BEEF-vdW, on RPBE's structures predicts that triclinic IrNi3As3Se5 (100) (No. 1) (slab: large) has a H adsorption energy (BEEF-vdW) of -0.39 eV, a S adsorption energy (BEEF-vdW) of 0.01 eV and a BEEF-vdW adsorption energy difference (H minus S) of -0.41 eV.
BEEF-vdW, on RPBE's structures predicts that the (112) surface of OsRh15As8 (P-42m) (slab: large) has a H adsorption energy (BEEF-vdW) of -0.81 eV, a S adsorption energy (BEEF-vdW) of -1.56 eV and a BEEF-vdW adsorption energy difference (H minus S) of 0.74 eV.
BEEF-vdW, on RPBE's structures gives trigonal Al2Ti4C3 (0001) (No. 164) (slab: large) a H adsorption energy (BEEF-vdW) of 0.01 eV, a N adsorption energy (BEEF-vdW) of -1.52 eV and a BEEF-vdW adsorption energy difference (H minus N) of 1.53 eV.
BEEF-vdW, on RPBE's structures predicts that hexagonal Nb3S4 (10-10) (No. 176) has a H adsorption energy (BEEF-vdW) of -0.86 eV, a N adsorption energy (BEEF-vdW) of -1.70 eV and a BEEF-vdW adsorption energy difference (H minus N) of 0.84 eV.
BEEF-vdW, on RPBE's structures predicts that tetragonal ordered Hf0.2Ti0.8N (001) (No. 87) (slab: large) has a H adsorption energy (BEEF-vdW) of -0.03 eV.
BEEF-vdW, on RPBE's structures gives D024 Pt3Ti (0001) (No. 194) (slab: large) a H adsorption energy (BEEF-vdW) of -0.36 eV, a ΔE_CO* (BEEF-vdW) of -1.38 eV and a hydrogen adsorption energy minus CO adsorption energy calculated with the BEEF-vdW functional of 1.02 eV.
BEEF-vdW, on RPBE's structures predicts that trigonal Cu2ZrAs2 (01-11) (No. 164) (slab: large) has a H adsorption energy (BEEF-vdW) of 0.56 eV, a ΔE_CO* (BEEF-vdW) of -0.72 eV and a hydrogen adsorption energy minus CO adsorption energy calculated with the BEEF-vdW functional of 1.29 eV.
BEEF-vdW, on RPBE's structures predicts that orthorhombic GaZrGe2 (010) (No. 63) (slab: large) has a H adsorption energy (BEEF-vdW) of -0.20 eV, a ΔE_OH* (BEEF-vdW) of -0.33 eV and a hydrogen adsorption energy minus OH adsorption energy calculated with the BEEF-vdW functional of 0.13 eV.
BEEF-vdW, on RPBE's structures gives orthorhombic Ni6Tl3S8 (001) (No. 38) (slab: large) (remark: relaxed again to a c axis 17% longer than its try's) a H adsorption energy (BEEF-vdW) of 0.21 eV, a ΔE_CO* (BEEF-vdW) of -0.07 eV and a hydrogen adsorption energy minus CO adsorption energy calculated with the BEEF-vdW functional of 0.28 eV.
BEEF-vdW, on RPBE's structures gives cubic Ni3S4 (100) (No. 227) (slab: large) a H adsorption energy (BEEF-vdW) of -0.16 eV.
BEEF-vdW, on RPBE's structures gives cubic TaTi3N4 (100) (No. 221) (slab: large) a H adsorption energy (BEEF-vdW) of -0.30 eV.
BEEF-vdW, on RPBE's structures gives the (311) surface of TiNbSi4 (F222) (slab: large) a H adsorption energy (BEEF-vdW) of -0.13 eV.